DFT results

| Formula | Space group | Method | Result |
|---|---|---|---|
| ScHf3N | Pmn21 | r2SCAN meta-GGA | compression modulus 120 GPa |
| W2FeB2 | P4/mbm | r2SCAN meta-GGA | maximum local magnetic moment 2.39 μB; magnetisation μ0M 0.00 T; magnitude of the spin polarization at the Fermi level 0.00 %; lowest energy among non-FM spin configurations, referenced to FM -64 meV per magnetic atom |
| RuOs2Al2Ge3 | P-4n2 | HSE06 hybrid DFT | calculated electronic band gap 1.1 eV |
| CuMnPt2O7 | P-1 | r²SCAN+U | shear modulus 83 GPa; E 217 GPa |